crystal & space group & system & method & remark & result \\
\hline
gas-phase reaction Sr(thd)2 → Sr(thd) + thd & - & thd: 2,2,6,6-tetramethyl-3,5-heptanedionato & PBE0-D3(BJ) & - & d$_{reactant}$(Sr-O), leaving ligand 2.367 Å; total WMBO to the leaving ligand 0.28; sum of Bader atomic charges over the leaving ligand in the reactant -0.85 e; electronic bond dissociation energy without fragment relaxation 533 kJ/mol \\
Ta & Im-3m & jump of one solute Ga atom into a neighboring Ta vacancy, 2.86 Å jump with fractional vector 0.5, 0.5, 0.5 & r2SCAN + a wind-force scattering model & this method missed its lab check; its sign is often wrong in transition metals & electron-wind coefficient K = Z*$_{wind}$ ρ for current along the jump (negative for a push along the electron flow) 82 uOhm cm \\
O-precovered Mo(110) (θ = 0.5 ML, threefold hollows, 2×1 structure) & - & reaction Ru(dmbd)(CO)3 → C9H9O3Ru* + H* (by C-H scission, on the surface's metal atoms; Ru(dmbd)(CO)3 = tricarbonyl(2,3-dimethylbutadiene)ruthenium), 1.12 nm² cell, gas at 10 Pa & transition-state theory on r2SCAN+rVV10 & this method missed its lab check on sticking probabilities; with estimated vibrations & log10 of the reverse rate constant in s⁻¹ at 250 °C 8.3; log10 of the reactive sticking probability at 250 °C -2.9 \\
the aqueous cleavage of the Si-O bond of Si(CH3)(OH)2-OH (a cluster model of a low-k organosilicate) by HF2⁻ & - & 3 further explicit waters, etchant at 1 mol/L, associative path & r2SCAN-D4/SMD//B3LYP-D4 & this method missed its lab check; the change with temperature is unreliable & log10 of the Eyring rate constant per bond (s⁻¹) at 80 °C and 1 M etchant 2.9 \\